When a surface Hf atom (bonded to 6 O and F; 3.5 Å below the surface's top heavy atom; one of 2 alike) of am-HfO2 with a surface F concentration of 6.7 at./nm² is calculated with PBEsol ΔSCF on r2SCAN+rVV10 geometries (remark: its lab check passed, but had no case like this; one small patch, and a learned potential made the glass; the surface is metastable, as it has a lower form; less sure for a transition metal in a compound), the binding energy offset of the hafnium 4f7/2 photoemission peak from the substrate's own peak is 0.43 eV.
We ran r2SCAN ΔSCF on r2SCAN+rVV10 geometries on a Hf atom (bonded to 4 N, and to Ru of the surface) of intact adsorbed Hf(NMe2)4 on clean Ru(0001) (adsorbate coverage of 0.99 per nm²) (remark: not checked against measurements; less sure for a transition metal in a compound) and found that its core-level Hf 4f7/2 binding-energy shift (relative to Hf bonded to 4 N in gaseous Hf(NMe2)4, after adding the adsorbate-free surface's work function) is -0.04 eV, its initial-state part of the Hf 4f7/2 shift (relative to Hf bonded to 4 N in gaseous Hf(NMe2)4, after adding the adsorbate-free surface's work function) is 2.28 eV and its final-state (screening) part of the Hf 4f7/2 shift (relative to Hf bonded to 4 N in gaseous Hf(NMe2)4, after adding the adsorbate-free surface's work function) is -2.32 eV.
We ran HSE06 ΔSCF on r2SCAN+rVV10 geometries on a Hf atom (in a molecule with no bond to the surface; bonded to 2 Cl and 10 C) of intact adsorbed HfCp2Cl2 on non-crystalline SiO2 carrying 4.1 OH per nm² of surface (adsorbate coverage of 0.69 per nm²) (remark: not checked against measurements; one small patch, and a learned potential made the glass; the surface is metastable, as it has a lower form; less sure for a transition metal in a compound) and found that its core-level Hf 4f7/2 binding-energy shift (relative to Hf bonded to 2 Cl and 10 C in gaseous HfCp2Cl2) is -0.26 eV.
We ran HSE06 ΔSCF on r2SCAN+rVV10 geometries on a Hf atom (in C6H16HfN2; bonded to 2 N, and to 3 N of the surface) of the adsorbed product of the step N-H* + N-Hf(NEtMe)3* → (N)2Hf(NEtMe)2* + HNEtMe (earlier: Hf(NEtMe)4 binds at N-H and loses NEtMe as HNEtMe) on (0001) face of beta-Si3N4 bearing 6.0 NH2 and 6.0 NH species per square nanometre (adsorbate coverage of 0.67 per nm²) (remark: not checked against measurements; the product may have lower forms; less sure for a transition metal in a compound) and found that its Hf 4f7/2 binding energy shift relative to Hf bonded to 4 N in gas-phase Hf(NEtMe)4 is -0.93 eV.
When a Hf atom (in C6H16HfN2; bonded to 2 N, and to 3 O of the surface) of the adsorbed product of the step O-H* + O-Hf(NEtMe)3* → (O)2Hf(NEtMe)2* + HNEtMe (earlier: Hf(NEtMe)4 binds at O-H and loses NEtMe as HNEtMe) on hydroxylated hexagonal La2O3(0001) (10.0 OH/nm²) (adsorbate coverage of 0.83 per nm²) is calculated with r2SCAN ΔSCF on r2SCAN+rVV10 geometries (remark: not checked against measurements; one of several forms of this termination; the surface is metastable, as it has a lower form; the product may have lower forms; a little less sure, as it converged slowly; less sure for a transition metal in a compound), the Hf 4f7/2 binding energy shift relative to Hf bonded to 4 N in gas-phase Hf(NEtMe)4 is -1.64 eV and the final-state (screening) part of the Hf 4f7/2 shift (relative to Hf bonded to 4 N in gaseous Hf(NEtMe)4) is -0.63 eV.
We ran HSE06 ΔSCF on r2SCAN+rVV10 geometries on a Hf atom (in Cl3Hf; bonded to 3 Cl, and to 3 O of the surface) of the adsorbed product of the step O-H* + HfCl4 → O-HfCl3* + HCl on hydroxylated α-Al2O3(0001) termination with 15.3 μ-OH/nm² (adsorbate coverage of 0.73 per nm²) (remark: not checked against measurements; the product may have lower forms; less sure for a transition metal in a compound) and found that its ΔE_B(Hf 4f7/2) relative to Hf bound to 4 Cl in HfCl4(g) is -3.19 eV.